surface decomposition of HCN* to CH* + N* on the Si termination of tetragonal-phase MoSi2(112) was studied in harmonic transition-state theory on RPBE//rev-vdW-DF2 (remark: the surface itself rearranges), where its log10 of the forward rate constant in s⁻¹ (200 °C) equals 2.5, its log10 of the forward rate constant in s⁻¹ (300 °C) equals 4.4, its log10 of the forward rate constant in s⁻¹ (400 °C) equals 5.7, its log10 of the backward rate constant in s⁻¹ (300 °C, per site at unit coverages) equals -3.4 and its log10 of the reaction probability per collision from the gas (300 °C) equals -5.8.

the gas-phase reaction Pt(CH3)2(cod) → Pt(cyclo[CH2CH2CHCHCH2CHCHCH])(CH3) + CH4 (cod: 1,5-cyclooctadiene) was studied in ωB97M-V//PBE0-D3(BJ) (remark: this method missed its lab check on main-group barriers; a bond opens before this saddle, over an unknown barrier), where its activation enthalpy at 298 K (one step) equals 226.3 kJ/mol.

Within RPBE on rescaled r2SCAN geometries, the Cl_Cu–S_Cu defect pair in Cu (space group Fm-3m) (4.62 Å pair in a 108-site cell, parent sites 4.37 Å apart, 2 host atoms common to both first shells) (remark: the same calculation in r2SCAN missed its lab check on indium's pairs in Cu and Ag; the interaction reaches far, so further shells and periodic images may matter) is found to have a binding energy (positive if they attract) of -0.060 eV.

The band of the O-H stretch of weakly hydrogen-bonded OH bonded to three Mg (3 modes per cell) at the reacting site after the step O-H* + SiMe3(NMe2) → O-SiMe3* + HNMe2 on hydroxylated MgO(111), with 13.1 bridging OH per nm² (cell area 0.9 nm²) was studied in rev-vdW-DF2 (remark: the product may have lower forms), where its mean length of the stretching bonds equals 0.962 Å.